{"compound": "reaction HfHCp(NH)Cl* → HfH(NH)Cl* + (Cp)* on Hf/N-terminated HfN(100)", "method": "r²SCAN+rVV10//rev-vdW-DF2", "remark": "the same calculation in rev-vdW-DF2 missed its lab check; a much lower path may exist", "intrinsic activation energy of the surface step, from the adsorbed reactant [eV]": 1.72}
{"compound": "reaction Rh(EtCp)(CO)2* → Rh(EtCp)(CO)* + CO* on Rh(111) precovered with 10.2 H per nm²", "system": "cell cross-section 1.57 nm^2", "method": "RPBE//rev-vdW-DF2", "intrinsic activation energy of the surface step, from the adsorbed reactant [eV]": 0.08, "transition-state level on the energy profile, with the gas-phase reactant as zero [eV]": -1.01, "ETS(covered) − ETS(clean), both relative to the gas phase [eV]": 0.24}
{"compound": "SiBrI2* → SiBrI* + I* on the Mo/Si-terminated (110) surface of tetragonal MoSi2", "method": "rev-vdW-DF2", "remark": "this method missed its lab check; further bonds break past the saddle", "intrinsic activation energy of the surface step, from the adsorbed reactant [eV]": 0.11}
{"compound": "reaction Zr(cyclo[CCHCHCHCH])Cl3* → ZrCl3* + cyclo[CCHCHCHCH]* on Al-terminated D023-ZrAl3(110)", "method": "RPBE//rev-vdW-DF2", "intrinsic activation energy of the surface step, from the adsorbed reactant [eV]": 1.13}
{"compound": "elementary step CH3OH* ⟶ CH3O* + H* on a Ru(0001) surface precovered with 1,5-cyclooctadiene at 1.3 nm⁻²", "system": "1.59 nm² cell, cod: 1,5-cyclooctadiene", "method": "r²SCAN+rVV10//rev-vdW-DF2", "remark": "the same calculation in rev-vdW-DF2 missed its lab check on clean surfaces' barriers", "intrinsic activation energy of the surface step, from the adsorbed reactant [eV]": 0.62, "reverse reaction barrier with respect to separately adsorbed products [eV]": 1.41}
{"compound": "the reaction Al(C2H5)3* → Al(C2H5)2* + C2H5* on Al/Ni-terminated NiAl(110) precovered with 3.0 Me-amd per nm²", "system": "1.64 nm² cell, Me-amd: N,N'-dimethylacetamidinate", "method": "optB88-vdW//rev-vdW-DF2", "remark": "the same calculation in rev-vdW-DF2 missed its lab check on clean surfaces' barriers; the barrier may be too high, as the path starts above the reactants' lowest state", "intrinsic activation energy of the surface step, from the adsorbed reactant [eV]": 1.91, "transition-state level on the energy profile, with the gas-phase reactant as zero [eV]": 1.12}
{"compound": "reaction SiH3CH3* → CH3* + SiH3* on Si-terminated TaSi2(10-12) precovered with 3.9 N(CH3)2 per nm²", "system": "cell cross-section 1.53 nm^2", "method": "rev-vdW-DF2", "remark": "this method missed its lab check on clean surfaces' barriers; an adsorbed state may be short-lived; the layer rearranges into a higher form than its reference, and a lower one may exist; only an estimate, as no saddle converged", "intrinsic activation energy of the surface step, from the adsorbed reactant [eV]": 2.33}
{"compound": "the reaction Ir(C2H4)2(Cp)* → Ir(C2H4)(Cp)* + C2H4* on Ir(211) precovered with 5.5 H per nm²", "system": "1.82 nm² cell", "method": "r²SCAN+rVV10//rev-vdW-DF2", "remark": "the same calculation in rev-vdW-DF2 missed its lab check on clean surfaces' barriers; an adsorbate's ring lies on the surface, and has nearly left its metal", "intrinsic activation energy of the surface step, from the adsorbed reactant [eV]": 0.38}
{"compound": "the reaction CH3NCH* → CH2NCH* + H* on Al/Cu-terminated η2-CuAl(001) (axes b < c < a)", "method": "r²SCAN+rVV10//rev-vdW-DF2", "remark": "the same calculation in rev-vdW-DF2 missed its lab check; the barrier may be too low, as DFT didn't follow the whole path", "intrinsic activation energy of the surface step, from the adsorbed reactant [eV]": 1.23}
{"compound": "reaction Al(N(CH3)2)3* → Al(N(CH3)2)2* + N(CH3)2* on Al-terminated θ-CuAl2(001) precovered with 1.1 iPr-amd per nm²", "system": "1.83 nm² cell, iPr-amd: N,N'-diisopropylacetamidinate", "method": "r²SCAN+rVV10//rev-vdW-DF2", "remark": "the same calculation in rev-vdW-DF2 missed its lab check on clean surfaces' barriers; the surface itself rearranges", "intrinsic activation energy of the surface step, from the adsorbed reactant [eV]": 1.26}
{"compound": "CH3CH(CH2)CH3 ligand dissociation on Al/Ru-terminated RuAl(110) (Al(CH3CH(CH2)CH3)Cl* → AlCl* + CH3CH(CH2)CH3*)", "method": "RPBE//rev-vdW-DF2", "intrinsic activation energy of the surface step, from the adsorbed reactant [eV]": 0.33}
{"compound": "HCOOH* dissociation to COOH* + H* on C6H6/Mo(110) with 1.7 C6H6 species/nm²", "system": "cell cross-section 1.75 nm^2", "method": "r²SCAN+rVV10//rev-vdW-DF2", "remark": "the same calculation in rev-vdW-DF2 missed its lab check on clean surfaces' barriers; the barrier may be too high, as the path starts above the reactants' lowest state", "intrinsic activation energy of the surface step, from the adsorbed reactant [eV]": 0.34, "reverse reaction barrier with respect to separately adsorbed products [eV]": 0.89}